HSE run on triclinic Sn4Ge4SeSTe6 [P-1], (001) in-plane biaxial strain of +1.2% finished: computed energy gap = 0.44 eV